Calculated properties

CsSnSb (space group P3m1), Bi substituting for Sb, 1 in 9 by SCAN+rVV10 => calculated maximum gap around the Fermi energy 0.278 eV, calculated energy separation between the highest filled and lowest empty states 0.278 eV
Cu$_{5}$MgO$_{8}$ (space group I$\bar{4}$m2, No. 119), Cu-site Au (Au$_{Cu}$) (4-fold site), substitution level 1/10 by r2SCAN (remark: not the ground state; doubtful: the cells may be in different spin or electronic states, so their differences needn't come from the stated change) => electronic DOS in a window of about ±0.4 eV centered on the Fermi energy 0.338 states/eV per atom, spin polarization near the Fermi level 47.68 %, total spin magnetic moment of the cell 13.9 μB
Rb$_{2}$P$_{2}$MnS$_{6}$(010) slab (space group P2$_{1}$/c, No. 14), 6.1 Å slab by r2SCAN => maximum spin magnetic moment on a single atom 4.498 μB
Au3Zn (space group P-6m2), Ag substituting for Zn, 1 in 9 by r2SCAN+D4+SOC (remark: doubtful: it includes the strain energy of another functional's geometry) => substitutional energy 0.57 eV
Ga$_{2}$Co(010) slab (space group Fddd, No. 70), 4.3 Å slab by HSE06 => electronic DOS in a window of about ±0.2 eV centered on the Fermi energy 0.387 states/eV per atom
PdPt$_{3}$(0001) slab (space group P6$_{3}$/mmc, No. 194), 9.3 Å slab by PBEsol (remark: doubtful) => electronic DOS in a window of about ±0.2 eV centered on the Fermi energy 1.841 states/eV per atom
YPdTl (space group P31m), Au substituting for Tl, 1 in 9 by r2SCAN => electronic DOS in a window of about ±0.4 eV centered on the Fermi energy 0.593 states/eV per atom
Zr2Co2Sn (space group Cmmm), (110) surface, 11.2 Å film by HSE06 => WF 3.60 eV
La$_{5}$PSe$_{4}$(001) slab (space group I4/mmm, No. 139), 15.0 Å slab by HSE06 => electronic DOS in a window of about ±0.2 eV centered on the Fermi energy 0.393 states/eV per atom
AlAu$_{2}$Ca$_{2}$ (space group C2/c, No. 15) by r2SCAN+SOC => electronic DOS in a window of about ±0.2 eV centered on the Fermi energy 0.514 states/eV per atom
IrLi$_{4}$O$_{5}$(110) slab (space group I4/m, No. 87), 9.4 Å slab by HSE06 (remark: doubtful: it includes the strain energy of another functional's geometry) => E$_{surf}$ 0.38 J/m2
Mn$_{3}$Hf$_{2}$Ge$_{4}$ (space group Fmmm, No. 69) by PBEsol => lattice parameter along the a axis 5.063 angstrom, cell parameter along the b axis 8.779 angstrom, c 11.96 angstrom, crystal density 10.15 g/cm³, average nearest-neighbor distance 2.520 angstrom, average distance d$_{avg}$ from Hf to the 15 nearest atoms 2.962 angstrom
BaSbAs (space group P3m1, No. 156), As-site Ni (Ni$_{As}$), substitution level 1/9 by r2SCAN => electronic DOS in a window of about ±0.4 eV centered on the Fermi energy 0.409 states/eV per atom
Ti6C3N2 (space group C2/m), (110) surface, 8.7 Å film by HSE06 => WF 2.78 eV
Ga$_{3}$In$_{2}$N$_{3}$As$_{2}$ (space group Cm, No. 8) by HSE06 => calculated electronic band gap 0.00 eV
Al$_{2}$Ag$_{5}$Au$_{5}$ (space group C2/m, No. 12), Al-site Ni (Ni$_{Al}$), substitution level 1/6 by PBEsol (remark: doubtful) => substitutional energy 0.97 eV
MgCdZn2Te4 (space group R3m), (11-20) surface, 11.0 Å film by r2SCAN+D3(BJ)-ATM => ionisation energy 5.58 eV
Fe3Ga (space group I4/mmm) by PBEsol => net magnetic moment μ 1.47 μ_B/atom
Co$_{7}$Cr (space group Fm$\bar{3}$m, No. 225) by r2SCAN-L => electronic DOS in a window of about ±0.4 eV centered on the Fermi energy 1.214 states/eV per atom, spin polarization near the Fermi level -22.54 %, maximum spin magnetic moment on a single atom 1.834 μB
Sc2GaAlN4 (space group Pm), neutral N vacancy (next to 1 Al, 2 Ga and 1 Sc), 32-atom cell by r2SCAN => mean radial shift ⟨Δr⟩ of the defect's first neighbours (negative if inward) -0.023 angstrom, maximum change in position of a host atom 0.108 angstrom
MoSnIn$_{2}$O$_{8}$ (space group Cmmm, No. 65) by r2SCAN+rVV10 => calculated maximum gap around the Fermi energy 1.210 eV, calculated energy separation between the highest filled and lowest empty states 1.210 eV
ordered Hf$_{0.5}$Zr$_{0.5}$Se$_{1.5}$Te$_{0.5}$ (space group C2/m, No. 12), ultrathin sheet, number of layers: 3 by r2SCAN+rVV10 => electron affinity (EA) 5.21 eV
G-phase Al$_{12}$Mn, Mn-site W (W$_{Mn}$), substitution level 1/4 by r2SCAN => substitutional energy -0.09 eV
MnMo$_{5}$Nb$_{6}$ (space group Immm, No. 71), neutral Mn on the Mo site (Mn$_{Mo}$) (site 1 of 3), 24-atom host supercell by r2SCAN => electronic DOS in a window of about ±0.4 eV centered on the Fermi energy 0.657 states/eV per atom